{"formula": "1T-rhodium ditelluride(0001) surface", "sg": "P-3m1, trigonal", "xc": "RPBE", "RPBE adsorption energy of H [eV]": 0.55, "RPBE adsorption energy of N [eV]": 2.78, "ΔE_H* − ΔE_N* (RPBE) [eV]": -2.229}
{"formula": "chalcopyrite zinc tin antimonide", "case": "neutral vacant Zn site, Zn-rich", "xc": "r²SCAN+rVV10", "ΔEf [eV]": 1.22}
{"formula": "AuLaO3(001) surface", "sg": "C2/m, monoclinic", "xc": "DFT (r2SCAN)", "surface energy per unit area [J/m²]": 0.74}
{"formula": "AuSr2P", "sg": "P21/m, monoclinic", "xc": "r²SCAN+rVV10", "V/N [Å³/atom]": 27.4}
{"formula": "RaPd2P4", "sg": "I4/mmm", "xc": "DFT (r2SCAN)", "elastic shear modulus [GPa]": 29, "elastic modulus [GPa]": 78}
{"formula": "BaZn2O3", "sg": "Immm", "xc": "DFT (r2SCAN)", "self-trapped hole (STH) level above Ev [eV]": 1.03, "stabilisation energy of the self-trapped hole relative to the delocalised hole [eV]": 0.096}
{"formula": "Rb2Te3O7(001) surface", "sg": "P-1, triclinic", "xc": "DFT (r2SCAN)", "remark": "about 0.7 eV more on a face of like energy", "semi-local DFT electron affinity (EA) [eV]": 1.33, "semilocal IP [eV]": 4.97}
{"formula": "Ir3Si2(01-11) surface", "sg": "P-3m1, trigonal", "xc": "the study of adsorption in HSE06+D4 (starting from r²SCAN's structures)", "energy change on hydrogen adsorption using the HSE06 hybrid functional with Grimme's D4 dispersion [eV]": -0.68, "ΔE_ads(CO) at the HSE06-D4 level [eV]": -2.28, "HSE06-D4 adsorption energy of H relative to that of CO [eV]": 1.59}